crystal; symmetry; case; functional; DOS near EF (about ±0.2 eV) [states/eV per atom]
S₂Se₂VW; -; freestanding sheet; PBEsol; 0.586
NiPdSi₂; Pmc2₁, No. 26; -3% biaxial strain in the (100) plane; r²SCAN; 0.222